Computed values

rev-vdW-DF2//r²SCAN+rVV10 predicts that the reaction AlBr2* + F* → AlFBr2(g) at the added Al atom (originally bonded to 5 F) on α-AlF3(01-12) with one extra AlF3 formula unit (lateral cell area of 1.92 nm²) (remark: not checked against measurements; a state may be metastable) has an energy required for desorption of the etch product of 2.56 eV.
RPBE//r²SCAN+rVV10 gives the reaction AlCl3(NH3)2* + 3 H* (on O) → Al vacancy holding 3 H + AlCl3(NH3)2(g) at a top Al atom (originally bonded to 3 O) on clean (0001)-oriented α-Al2O3 slab (lateral cell area of 1.37 nm²) (remark: not checked against measurements; a state may be metastable) an energy required for desorption of the etch product of 1.72 eV.
r²SCAN+rVV10 predicts that the reaction Ni(PMe3)2* + 2 Cl* → NiCl2(PMe3)2(g) at the added Ni atom (originally bonded to 4 Cl) on NiCl2(10-14) with one added NiCl2 unit (1.44 nm² cell) (remark: not checked against measurements; another spin state is close in energy) has an energy required for desorption of the etch product of 1.81 eV.
r²SCAN+rVV10 gives the reaction GaH* + 2 F* → Ga vacancy + GaHF2(g) at a top Ga atom (originally bonded to 3 F and 2 O) on F-terminated β-Ga2O3(010) (11.6 F/nm²) (lateral cell area of 1.37 nm²) (remark: not checked against measurements; a state may be metastable; the surface is metastable, as it has a lower form) an energy required for desorption of the etch product of 4.39 eV.
RPBE//r²SCAN+rVV10 gives the reaction In(OCH3)3* + 3 H* (on O) → In vacancy holding 3 H + In(OCH3)3(g) at a top In atom (originally bonded to 5 O) on bare bixbyite In2O3(111) (1.78 nm² cell) (remark: not checked against measurements; a state may be metastable) an energy required for desorption of the etch product of 1.91 eV.
HSE06-D3(BJ)//r²SCAN+rVV10 predicts that the reaction Hf(HCOO)* + 3 F* → Hf vacancy + HfF3(HCOO)(g) at a top Hf atom (originally bonded to 6 F) on HfF4(100) (lateral cell area of 1.52 nm²) (remark: not checked against measurements) has an energy required for desorption of the etch product of 3.89 eV.
r²SCAN+rVV10 gives the reaction ZrCl2* + 2 F* → Zr vacancy + ZrF2Cl2(g) at a top Zr atom (originally bonded to 6 F) on (-111) surface of β-ZrF4 (lateral cell area of 1.80 nm²) (remark: not checked against measurements) an energy required for desorption of the etch product of 2.37 eV.
r²SCAN+rVV10 gives the reaction Hf(acac)* + 3 Cl* → Hf vacancy + HfCl3(acac)(g) at a top Hf atom (originally bonded to 4 O and 3 Cl) on Cl-terminated m-HfO2(-111) (9.2 Cl nm⁻²) (lateral cell area of 1.31 nm²) (remark: not checked against measurements; includes the strain of a crowded layer; may include a rearrangement of the surface) an energy required for desorption of the etch product of 2.16 eV.